Within HSE06, a Si dangling bond (backed by three N) with added Cl near the interface of SiO2 on Si3N4 (in the amorphous Si3N4, 2.0 Å away from interface 1) (remark: one site in one model; shallow levels aren't counted; a lower structure may be missing) is found to have a thermodynamically stable charge state for all Fermi levels in the gap of amorphous Si3N4 of 0.00 e.